Calculated properties

an optimally tuned hybrid (PBE-based, with a spin-orbit correction) gives LaIn3S6 [P21/m, #11] a computed excess of the least direct gap over the band gap, by the optimally tuned hybrid of 0.05 eV. an optimally tuned hybrid (PBE-based, with a spin-orbit correction) gives ScWN3 [R3c, #161] a computed excess of the least direct gap over the band gap, by the optimally tuned hybrid of 0.03 eV.